Simulation summary

ZrInSb2(010) slab (Amm2), 7.9 Å thick film
functional: r²SCAN
work function: 4.40 eV

Zr3Rh2PdAl3 (P-62m)
functional: LDA
volume per atom: 16.6 Å3/atom